Computed values

According to r²SCAN+rVV10, CrMoO₆ [No. 5] has a net magnetic moment μ of 0.00 μB/atom.

At the BEEF-vdW level, Li₂Sr₃P₂ [No. 166] shows a net magnetic moment μ of 0.00 μB/atom.

At the r²SCAN level, Cd₂Nb₂O₇ [No. 227] shows a net magnetic moment μ of 0.00 μB/atom.

According to r²SCAN+U, Hg₂CrO₅ [No. 11] has a net magnetic moment μ of 0.00 μB/atom.

At the r²SCAN level, SmRh₆As₄ [No. 187] (remark: 4f moments left out) shows a net magnetic moment μ of 0.00 μB/atom.

According to r²SCAN, LuRu₃C [No. 221] has a net magnetic moment μ of 0.00 μB/atom.

According to r²SCAN+rVV10, Tl₂ZrS₃ [No. 11] has a net magnetic moment μ of 0.00 μB/atom.

According to r²SCAN+rVV10, CsBCl₄ [No. 62] has a net magnetic moment μ of 0.00 μB/atom.

At the PBE level, C49 HfSi2 [Cmcm] shows a net magnetic moment μ of 0.00 μB/atom.

According to r²SCAN+rVV10, 3R-WS2 [R3m] has a net magnetic moment μ of 0.00 μB/atom.

According to r²SCAN, NbRh₃B [No. 221] (remark: the magnetic order is undecided) has a net magnetic moment μ of 0.19 μB/atom.

According to r²SCAN, ThAl₂Si₂ [No. 139] has a net magnetic moment μ of 0.00 μB/atom.

At the r²SCAN level, HfNi₅ [No. 216] shows a net magnetic moment μ of 0.24 μB/atom.

According to r²SCAN, Lu₃Pd [No. 62] has a net magnetic moment μ of 0.13 μB/atom.

At the r²SCAN level, LaIrAl [No. 129] shows a net magnetic moment μ of 0.00 μB/atom.

According to r²SCAN, Ir₂AlSi₃ [No. 224] has a net magnetic moment μ of 0.00 μB/atom.

According to r²SCAN, KNaBa2V2O8 [P-3m1] has a net magnetic moment μ of 0.00 μB/atom.

According to r²SCAN+rVV10, Lu₃SbSe₆ [No. 43] has a net magnetic moment μ of 0.00 μB/atom.

At the r²SCAN level, NiPtSn₂ [No. 164] shows a net magnetic moment μ of 0.00 μB/atom.

According to r²SCAN+rVV10, Rb4H3Cl [Im-3m] has a net magnetic moment μ of 0.00 μB/atom.

At the r²SCAN level, In₃Zr₄N₃ [No. 166] shows a net magnetic moment μ of 0.00 μB/atom.

According to r²SCAN, YScO3 [Pnma] has a net magnetic moment μ of 0.00 μB/atom.

According to r²SCAN, La₃Fe₂Si₂Se [No. 139] has a net magnetic moment μ of 0.00 μB/atom.

According to r²SCAN+rVV10, cubic ScH₃ has a net magnetic moment μ of 0.00 μB/atom.